Calculations on a neutral Rh-on-Hf antisite in Hf3Rh2In3 (P31m) (48-atom cell, from the pure elements) with DFT (r2SCAN) yield a defect formation energy of 1.39 eV. Calculations on a neutral Se vacancy (next to 3 Al) in AlAsSe3 (C2/m) (30-atom cell, from the pure elements) with DFT (LDA) (remark: doubtful: it includes the strain energy of another functional's geometry) yield a defect formation energy of 1.76 eV. Calculations on a neutral Zn-on-Hf antisite in MgZnHfO4 (Imma) (28-atom cell, from the pure elements) with optB88-vdW (remark: doubtful: it includes the strain energy of another functional's geometry) yield a defect formation energy of 9.41 eV. With PET-OMAD-S+D3(BJ) (machine-learned potential), we obtain for a neutral vacant S site in Sr3SSe2 (P-3m1) (vs. pure elements, 24 atoms/cell) a defect formation energy of 5.33 eV. With DFT (PBEsol), we obtain for a neutral In self-interstitial in ZrPtIn5 (P4/mmm) (vs. pure elements, 28 atoms/cell) a defect formation energy of 2.05 eV. With PET-MAD-S 1.6 (machine-learned potential), we obtain for a neutral vacant Al site (next to 6 Al, 2 Pt, 4 Rh and 2 Ru) in RuRhPtAl3 (Amm2) (vs. pure elements, 24 atoms/cell) a defect formation energy of 2.96 eV. With r2SCAN+D3(BJ)-ATM, we obtain for a neutral vacant Ag site (site 2 of 2) in VPd12Ag3 (P4/mmm) (vs. pure elements, 32 atoms/cell) a defect formation energy of 1.56 eV. With hybrid DFT (HSE06), we obtain for a neutral vacant Al site (site 2 of 6) in Ru3NiAl6 (Amm2) (vs. pure elements, 30 atoms/cell) (remark: doubtful: it includes the strain energy of another functional's geometry) a defect formation energy of 2.50 eV. Calculations on neutral Cu on the Pt site (next to 4 Cu and 8 Pt) in Pt3Cu (Cmmm) (32-atom host supercell, Cu-rich regime) with r2SCAN+SOC (remark: doubtful: it includes the strain energy of another functional's geometry) yield a defect formation energy of -0.19 eV. With OFR2, we obtain for a neutral vacant Sc site (next to 3 P and 3 S) in Sc8P3S4 (C2/m) (vs. pure elements, 30 atoms/cell) (remark: doubtful: it includes the strain energy of another functional's geometry) a defect formation energy of 3.03 eV. With r2SCAN+SOC, we obtain for a neutral interstitial N atom in LaScC (Pmmn) (vs. pure elements, 36 atoms/cell) (remark: doubtful: it includes the strain energy of another functional's geometry) a defect formation energy of -2.82 eV. Calculations on a neutral Se self-interstitial in Ga8TeSe5S2 (P3m1) (vs. pure elements, 48 atoms/cell) with r2SCAN+rVV10+SOC (remark: doubtful: it includes the strain energy of another functional's geometry) yield a defect formation energy of 0.74 eV. With PET-OMat-S (machine-learned potential), we obtain for neutral Rh on the Te site (site 1 of 3) in Rh3PtTe8 (C2/m) (vs. pure elements, 36 atoms/cell) (remark: doubtful: the cell, or its vacuum, may be too small for this result) a defect formation energy of 2.37 eV. With r2SCAN+D3(BJ)-ATM+SOC, we obtain for neutral Al on the Y site in YScInAl (F-43m) (vs. pure elements, 32 atoms/cell) (remark: doubtful: it includes the strain energy of another functional's geometry) a defect formation energy of 1.28 eV. Calculations on a neutral Rh vacancy in Ru3RhAl4 (I4/mmm) (40-atom cell, from the pure elements) with r2SCAN+SOC yield a defect formation energy of 2.90 eV. Calculations on a neutral H interstitial in Pd2SnTe3Se3 (Cm) (27-atom cell, from the pure elements) with MS-B86bl (remark: doubtful: it includes the strain energy of another functional's geometry) yield a defect formation energy of 0.76 eV. With SevenNet-l3i5 (machine-learned potential), we obtain for neutral Cu on the Se site in Cs4KCuO2Se (P4/mmm) (vs. pure elements, 36 atoms/cell) a defect formation energy of 3.88 eV. With r2SCAN-L, we obtain for a neutral interstitial H atom in In3BN4 (P-43m) (vs. pure elements, 64 atoms/cell) (remark: doubtful: it includes the strain energy of another functional's geometry) a defect formation energy of -0.50 eV. With DFT (PBEsol), we obtain for a neutral vacant Pd site in Fe5PtPdNi (Pmm2) (vs. pure elements, 32 atoms/cell) a defect formation energy of 2.53 eV. Calculations on neutral Co on the S site (3-fold site) in Co4InS8 (F-43m) (vs. pure elements, 26 atoms/cell) with hybrid DFT (HSE06) (remark: doubtful: it includes the strain energy of another functional's geometry) yield a defect formation energy of 1.48 eV. Calculations on a neutral vacant Pd site (next to 8 Pd and 4 Sr) in SrTiPd6 (P4/mmm) (vs. pure elements, 32 atoms/cell) with DFT (r2SCAN) yield a defect formation energy of 0.54 eV. With DFT (PBEsol), we obtain for a neutral vacant Rh site in Zr4RuRh (P4/mmm) (vs. pure elements, 24 atoms/cell) a defect formation energy of 2.37 eV. Calculations on a neutral O vacancy (site 5 of 7) in Mg2Zn5O7 (Cm) (28-atom cell, from the pure elements) with MACE-MPA-0 (machine-learned potential) yield a defect formation energy of 4.32 eV. Calculations on a neutral vacant Mn site in MnCoGa2 (P4/mmm) (vs. pure elements, 32 atoms/cell) with DFT (PBEsol) yield a defect formation energy of 0.67 eV.